With r2SCAN+rVV10, we obtain for C<sub>13</sub>H<sub>15</sub>NO<sub>4</sub> in P-1, No. 2 a N-site V<sub>zz</sub> of 10.3 ×10²¹ V/m², an asymmetry parameter of the electric field gradient at N of 0.78, a magnitude of the N quadrupole coupling constant of 5.11 MHz and a N NQR frequency ν<sub>NQR</sub> (highest line) of 4.83 MHz.